First-principles data

compound & space group & functional & net moment [μB/atom] \\
\hline
α-Al2O3 & R-3c & r²SCAN & 0.00 \\
ferrous nitrate (Fe(NO$_3$)$_2$) & Pbca & r2SCAN+U+rVV10 & 0.44 \\
α-boric oxide & P3$_1$21 & PBE0 & 0.00 \\
Ga$_3$Ni$_8$LiO$_{16}$ & Pm & r2SCAN+U & 0.21 \\
CrZn$_2$Mg$_2$N$_4$S & C2 & r²SCAN & 0.00 \\
Al$_2$ZnGeN$_4$ & I$\bar{4}$2m & r²SCAN & 0.00 \\
MgCuAgSiTe$_4$ & I$\bar{4}$ & HSE & 0.00 \\
Ir$_{17}$Ru$_{10}$ & F$\bar{4}$3m & r²SCAN & 0.00 \\
Zr$_{12}$Ge$_5$C$_8$ & P$\bar{6}$2m & r²SCAN & 0.00 \\
Y$_4$Ca$_3$F$_{18}$ & I$\bar{4}$3m & r²SCAN & 0.00 \\
KHf4Nb2N9 & C2 & revTPSS & 0.00 \\
YTlSe$_2$ & R$\bar{3}$m & r²SCAN & 0.00 \\